Task: estimate the PBE0-D3(BJ)//ωB97X-D3(BJ) result for the gas-phase ion-pair formation e⁻ + MoO2Cl2(AsH3) → MoOCl2(AsH3)⁺ + O⁻ + e⁻ (remark: not checked against measurements).
Answer: minimum energy thermochemically required for the reaction at 0 K 11.42 eV

Task: estimate the ωB97M-V//ωB97X-D3(BJ) result for the gas-phase dissociative ionization e⁻ + InH(OMe)2 → InH(OMe) + OCH3⁺ (rearranged) + 2 e⁻ (remark: not checked against measurements).
Answer: minimum energy thermochemically required for the reaction at 0 K 10.27 eV

Task: estimate the PBE0-D3(BJ)//ωB97X-D3(BJ) result for dissociative electron attachment to gas-phase SnCl₂Br₂ yielding Br⁻ and SnCl₂Br (remark: not checked against measurements).
Answer: minimum energy thermochemically required for the reaction at 0 K -0.31 eV

Task: estimate the CCSD(T)//ωB97X-D3(BJ) result for the SnHBr⁻ + Br dissociation channel of electron attachment to an isolated SnHBr₂ molecule (remark: not checked against measurements).
Answer: minimum energy thermochemically required for the reaction at 0 K 0.37 eV

Task: estimate the CCSD(T)//ωB97X-D3(BJ) result for the process AlCl₃(g) + e⁻ → AlCl₂(g) + Cl⁺(g) + 2e⁻ (remark: not checked against measurements).
Answer: minimum energy thermochemically required for the reaction at 0 K 17.87 eV

Task: estimate the r²SCAN-D4//ωB97X-D3(BJ) result for the gas-phase dissociative ionization e⁻ + RuCpCl → RuCl⁺ + Cp + 2 e⁻ (remark: not checked against measurements).
Answer: minimum energy thermochemically required for the reaction at 0 K 12.50 eV

Q: What does r²SCAN-D4//ωB97X-D3(BJ) give for the gas-phase electron-impact dissociative ionization e + SnF₄(PH₃) → SnF₄⁺ + PH₃ + 2e (remark: not checked against measurements)?
A: The minimum energy thermochemically required for the reaction at 0 K is 14.25 eV.

Q: What does CCSD(T)//ωB97X-D3(BJ) give for the gas-phase dissociative electron attachment e⁻ + HfI(NMe2) → HfI⁻ + NMe2 (remark: not checked against measurements)?
A: The minimum energy thermochemically required for the reaction at 0 K is 3.43 eV.

Q: What does ωB97M-V//ωB97X-D3(BJ) give for the EI fragmentation SnI + e⁻ → I⁺ + Sn + 2e⁻ in the gas phase (remark: not checked against measurements; an atom's spin-orbit lowering may be too small)?
A: The minimum energy thermochemically required for the reaction at 0 K is 12.99 eV.

Task: estimate the B2GP-PLYP-D3(BJ)//ωB97X-D3(BJ) result for the VO⁻ + H dissociation channel of electron attachment to an isolated V(O)H molecule (remark: not checked against measurements; spin-contaminated).
Answer: minimum energy thermochemically required for the reaction at 0 K 1.43 eV

Task: estimate the ωB97M-V//ωB97X-D3(BJ) result for the S(OH)₂⁻ + O dissociation channel of electron attachment to an isolated SO(OH)₂ molecule (parent molecule: sulfurous acid) (remark: not checked against measurements).
Answer: minimum energy thermochemically required for the reaction at 0 K 4.97 eV

Q: What does PBE0-D3(BJ)//ωB97X-D3(BJ) give for the gas-phase dissociative ionization e⁻ + Mo(NtBu)2(NH2) → Mo(NtBu)2⁺ + NH2 + 2 e⁻ (remark: not checked against measurements)?
A: The minimum energy thermochemically required for the reaction at 0 K is 10.12 eV.

Task: estimate the ωB97M-V//ωB97X-D3(BJ) result for Ni(CO)₃⁻ formation through loss of neutral H₂O in DEA to gaseous Ni(CO)₃(OH₂) (remark: not checked against measurements).
Answer: minimum energy thermochemically required for the reaction at 0 K -0.71 eV

Task: estimate the B2GP-PLYP-D3(BJ)//ωB97X-D3(BJ) result for the gas-phase dissociative electron attachment e⁻ + NHF → NF + H⁻ (remark: not checked against measurements).
Answer: minimum energy thermochemically required for the reaction at 0 K 2.56 eV

Q: What does r²SCAN-D4//ωB97X-D3(BJ) give for the gas-phase dissociative electron attachment e⁻ + SiMe(NH2)2 → Si(NH2)2 + CH3⁻ (remark: not checked against measurements)?
A: The minimum energy thermochemically required for the reaction at 0 K is 1.84 eV.

Task: estimate the B2GP-PLYP-D3(BJ)//ωB97X-D3(BJ) result for dissociative electron attachment to gas-phase HfCl₂(OH) yielding Cl⁻ and HfCl(OH) (remark: not checked against measurements; the spin-orbit correction may lower a closed shell slightly too much).
Answer: minimum energy thermochemically required for the reaction at 0 K 1.63 eV

Q: What does PBE0-D3(BJ)//ωB97X-D3(BJ) give for the gas-phase dissociative electron attachment e⁻ + i-C3F7 → CF3CCF3⁻ + F (parent molecule: heptafluoroisopropyl radical) (remark: not checked against measurements)?
A: The minimum energy thermochemically required for the reaction at 0 K is 2.17 eV.

Task: estimate the ωB97M-V//ωB97X-D3(BJ) result for the gas-phase dissociative ionization e⁻ + BHEt → BH⁺ + C2H5 + 2 e⁻ (remark: not checked against measurements).
Answer: minimum energy thermochemically required for the reaction at 0 K 13.14 eV

Q: What does PBE0-D3(BJ)//ωB97X-D3(BJ) give for the gas-phase dissociative electron attachment e⁻ + VO(OiPr)3 → V(OiPr)3 + O⁻ (remark: not checked against measurements)?
A: The minimum energy thermochemically required for the reaction at 0 K is 4.57 eV.

Task: estimate the ωB97M-V//ωB97X-D3(BJ) result for the gas-phase dissociative electron attachment e⁻ + Nb(NtBu)H → NbH⁻ + NtBu (remark: not checked against measurements; a ground state's spin is unsure).
Answer: minimum energy thermochemically required for the reaction at 0 K 4.55 eV

Task: estimate the B2GP-PLYP-D3(BJ)//ωB97X-D3(BJ) result for the reaction SbH₂(SH)(g) + e⁻ → SbH₂⁺(g) + SH⁻(g) + e⁻ (remark: not checked against measurements).
Answer: minimum energy thermochemically required for the reaction at 0 K 8.90 eV

Q: What does B2GP-PLYP-D3(BJ)//ωB97X-D3(BJ) give for the gas-phase dissociative ionization e⁻ + ZrCl2(NEtMe) → ZrCl(NEtMe)⁺ (rearranged) + Cl + 2 e⁻ (remark: not checked against measurements)?
A: The minimum energy thermochemically required for the reaction at 0 K is 11.22 eV.

Task: estimate the B2GP-PLYP-D3(BJ)//ωB97X-D3(BJ) result for the ClOF⁻ + O dissociation channel of electron attachment to an isolated ClO₂F molecule (remark: not checked against measurements).
Answer: minimum energy thermochemically required for the reaction at 0 K -0.04 eV

Task: estimate the B2GP-PLYP-D3(BJ)//ωB97X-D3(BJ) result for the gas-phase dissociative electron attachment e⁻ + TeOF2 → TeOF⁻ + F (remark: not checked against measurements).
Answer: minimum energy thermochemically required for the reaction at 0 K 2.13 eV